First-principles data

Formula & Space group & Case & Functional & Remark & Result \\
\hline
Cu₂SnS₂Te & Imm2, No. 44 & - & PET-OMAD-S (machine-learned potential) & without LO-TO splitting & highest zone-center phonon frequency 316 cm-1 \\
InAl₅As₃P₃ & P3m1, No. 156 & at 3 GPa & HSE & - & calculated band gap 1.17 eV \\
BaSbO₃ & C2/m, No. 12 & - & GGA-PBEsol & doubtful & mean electron effective mass 0.27 m_e \\
KRhF₆ & R3̄, No. 148 & -2% biaxial strain in the (10-10) plane & GGA-PBEsol & - & density of states within about 0.2 eV of the Fermi level 0.819 states/eV per atom; spin polarisation near the Fermi level -99.97 %; largest spin moment on one atom 1.159 μB; energy relative to the unstrained cell 2.166 meV/atom; mean in-plane stress, positive in tension -0.771 GPa \\